DFT results

Task: estimate the r²SCAN result for a stack of monoclinic HfO2(001) between TaN(001) electrodes (at interface 1) (remark: one small model of the interface; the same calculation in HSE06 failed its lab check on electron barriers).
Answer: E_F − E_VBM of the oxide 3.93 eV

Q: What does r²SCAN give for a TiN(001)/amorphous ZrO₂/TiN(001) MIM structure (at interface 1) (remark: one small model of the interface; the same calculation in HSE06 failed its lab check on electron barriers)?
A: The E_F − E_VBM of the oxide is 3.25 eV.

Task: estimate the GGA-PBEsol result for a stack of monoclinic HfO2(010) between TiN(001) electrodes with 7.5 more O per nm² (at interface 2) (remark: one small model of the interface; the same calculation in HSE06 failed its lab check on electron barriers).
Answer: E_F − E_VBM of the oxide 2.30 eV

Task: estimate the GGA-PBEsol result for a stack of monoclinic HfO2(010) between W(110) electrodes (at interface 1) (remark: one small model of the interface; the same calculation in HSE06 failed its lab check on electron barriers).
Answer: E_F − E_VBM of the oxide 3.19 eV

Q: What does LAK give for a stack of amorphous Ta2O5 between TiN(001) electrodes with 5.2 more O per nm² (interface 2) (remark: one small model of the interface; the same calculation in HSE06 failed its lab check on electron barriers)?
A: The E_F − E_VBM of the oxide is 2.16 eV.